Computed values

According to HSE06 on r2SCAN geometries, an O atom (bonded to 1 In, 1 Ga and 2 Zn at 1.91 to 2.17 Å) in amorphous InGaZnO4 of low density (4.75 g/cm³) (defect-free, quenched sample 4) (remark: such values missed their lab check; a learned potential made the glass) has a ¹⁷O quadrupole coupling constant (C_Q) of 3.38 MHz.